PET-OMat-S (machine-learned potential) gives B20 manganese monosilicide (-2.25% (001) biaxial strain) an E_strain of 13.82 meV/atom and a ⟨σ∥⟩ (tension positive) of -8.869 GPa.